Calculated properties

r2SCAN+rVV10 gives Ba$_{5}$Sb$_{4}$(100) (Cmce) covered by ZnF$_{2}$(100) (P4$_{2}$/mnm), coincidence cell 2 a W$_{sep}$ of 1.79 J/m^2, a smallest cross-interface atomic separation of 2.44 Å and an interface dipole Δ of 0.981 eV.

r2SCAN+rVV10 predicts that P-4m2 InGaP2(100) [zincblende (110)] on I-42d ZnSiAs2(110) has a W$_{sep}$ of 1.87 J/m^2, a smallest cross-interface atomic separation of 2.27 Å and an interface dipole Δ of 0.106 eV.

r2SCAN+rVV10 with HSE06 band edges predicts that InGaP$_{2}$(100) (P$\bar{4}$m2) [zincblende (110)] on Sb$_{2}$S$_{3}$(100) (Pnma) has a VBO (InGaP$_{2}$ − Sb$_{2}$S$_{3}$) of 0.868 eV and a CBO (InGaP$_{2}$ − Sb$_{2}$S$_{3}$) of 0.863 eV.

r2SCAN+rVV10 with HSE06 band edges predicts that Ar(111) (Fm$\bar{3}$m) on Si$_{3}$N$_{4}$(0001) (P6$_{3}$/m) has a VBO (Ar − Si$_{3}$N$_{4}$) of -4.26 eV and a CBO (Ar − Si$_{3}$N$_{4}$) of 0.358 eV.

r2SCAN meta-GGA predicts that Na in Im-3m has a magnetic moment per atom of 0.00 μB per atom.

r2SCAN+rVV10 predicts that P4/nmm Ta2Se(001) on P-3m1 SnSe2(0001) (remark: this method failed a lab check: work of separation) has a W$_{sep}$ of 0.476 J/m^2.

r2SCAN+rVV10 with HSE06 band edges predicts that TaS$_{2}$(0001) (P6$_{3}$/mmc) on CuPN$_{2}$(100) (I$\bar{4}$2d) (remark: this method failed a lab check: a barrier's change between two metals on one substrate) has an electron injection barrier of 2.18 eV and a hole injection barrier of 1.11 eV.

r2SCAN+rVV10 with HSE06 band edges predicts that Tb(0001) (P6$_{3}$/mmc) on InSe(0001) (R3m), coincidence cell 2 (remark: this method failed a lab check: a barrier's change between two metals on one substrate; 4f levels left out) has an electron injection barrier of 0.786 eV and a hole injection barrier of 0.338 eV.